epsilon-NbN [P6_3/mmc]
functional: DFT (r2SCAN)
ΔEf: -1.2 eV/atom
expt.: NbN (phase not stated): formation enthalpy -59 kcal/mol (298 K)

argyrodite Cu7PS6 [P2_13]
functional: hybrid DFT (HSE06)
magnetic moment: 0.0 Bohr magnetons per atom

Cu2MgSnTe4 [I-42m], (001) surface
functional: the study of adsorption in HSE06 (starting from r²SCAN's structures)
HSE06 adsorption energy of CO: -0.39 eV

Y2FeCrO6 [P21/c], (211) surface
functional: DFT (r2SCAN)
specific surface energy: 1.5 J/m²

Bi2GeTe4 [R-3m]
functional: optB88-vdW
ΔEf: -0.2 eV/atom
expt.: formation enthalpy -114 kJ/mol

GaNbO4 [C2/m], iron-on-gallium substitution (Fe_{Ga})
functional: r²SCAN, against HSE06's band edges
depth of the donor charge transition level from the CBM: 3.42 eV
energy of the defect's acceptor level (E_VBM = 0): 3.94 eV
deepest defect level measured from the nearest band edge: 1.70 eV

Cd3BeS4 [I-42m]
functional: r²SCAN+rVV10
density ρ: 4.52 g/cm³
decomposition energy ΔEd (compound minus competing phases): 27 meV atom⁻¹
E_coh per atom: 3.39 eV/atom

Zr2RuRh [Fm-3m]
functional: DFT (r2SCAN)
magnetic moment: 0.0 Bohr magnetons per atom

Ca3AlAs3 [Pnma], neutral vacant aluminum site (Va_{Al}), Al-rich
functional: DFT (r2SCAN)
defect formation energy: 3.4 eV

CuMg2InSe4 [Pmn21]
functional: hybrid DFT (HSE06)
theoretical minimum direct band gap: 1.94 eV
density ρ: 4.38 g/cm³
decomposition energy ΔEd (compound minus competing phases): 14 meV atom⁻¹

ordered Sc1.5Al0.5N [P6_3/mmc], (10-11) surface
functional: r²SCAN+rVV10
specific surface energy: 1.8 J/m²

Zn3BeSe4 [I-42m]
functional: DFT (LDA)
magnetic moment: 0.0 Bohr magnetons per atom

VP4 [C2/c], carbon interstitial (C_{i})
functional: DFT (r2SCAN)
effective volume of one added carbon atom: 0.5 Å³
difference in total cell magnetic moment (with minus without one interstitial C atom): 0.00 μB

SrMg2N2 [P-3m1], (0001) surface
functional: DFT (r2SCAN)
specific surface energy: 1.1 J/m²

SnNbO4 [C2/c]
functional: hybrid DFT (HSE06)
volume: 13 Å³/atom

YBO3 [Pnma]
functional: hybrid DFT (HSE06)
theoretical Eg: 6.7 eV

ZnGaSbTe [Pmn2_1]
functional: r²SCAN+rVV10
density ρ: 5.63 g/cm³
decomposition energy ΔEd (compound minus competing phases): 25 meV atom⁻¹
E_coh per atom: 2.85 eV/atom

rhombohedral Al4C3 [R-3m], (0001) surface, atoms: as cut
functional: band alignment in G0W0 (on r²SCAN's bands)
G₀W₀ ionisation potential (IP): 4.47 eV
E_vac − E_CBM (G_0W_0): 2.07 eV

Tb5ZnS4 [I4/m], (310) surface
functional: RPBE
remark: on (310), next to Tb and Zn
dissociation barrier of adsorbed N2 (RPBE): 0.50 eV

Sc3NiGe2 [Pnma], (101) surface
functional: DFT (r2SCAN)
remark: on (101), with the saddle 1.03 eV below the gas
r2SCAN E_act for surface dissociation of H2O (gas-phase initial state): 0.00 eV

ordered SnSe0.0625S1.9375 [R3m]
functional: r²SCANh
theoretical band gap with SOC: 2.04 eV
density ρ: 4.36 g/cm³
decomposition energy ΔEd (compound minus competing phases): 5 meV atom⁻¹

Bi4TeSe2 [R-3m]
functional: r²SCAN+D4
ΔEf: -0.3 eV/atom

Sr3MgV12O32 [C2/m]
functional: r²SCAN+U
ΔEf: -2.6 eV/atom

Ir4Al [I4/m], (121) surface
functional: DFT (r2SCAN)
work function φ: 5.2 eV

pyrochlore La2Hf2O7 [Fd-3m]
functional: the study of doping limits (r²SCAN, against HSE06's band edges)
n-type Fermi-level limit below EC: 0.81 eV
Fermi-level limit for hole doping, measured upward from the top of the valence band: 1.17 eV

AcIr2In2 [P4/nmm]
functional: DFT (r2SCAN)
volume: 23 Å³/atom

Ag2In2TeS3 [C2]
functional: r²SCAN+rVV10
volume: 26 Å³/atom

InSb3S6 [Cmc2_1]
functional: HSE06+D3
volume: 24 Å³/atom

ordered InSb0.5P0.5 [P-4m2]
functional: HSE06+D3
theoretical Eg: 0.5 eV

Mn4Co3 [R-3]
functional: DFT (r2SCAN)
ΔEf: -0.2 eV/atom

V5GeSi2 [I4/mcm]
functional: DFT (r2SCAN)
elongation ratio of the Wulff shape: 1.03
flatness of the Wulff construction: 1
weighted surface energy of the Wulff shape: 2.40 J/m²
5 nm particle formation energy: -0.286 eV/atom
equilibrium crystal shape (ECS) sphericity Ψ: 0.97

LiNd2RuO6 [P2_1/c], (10-2) surface
functional: DFT (r2SCAN)
specific surface energy: 1.1 J/m²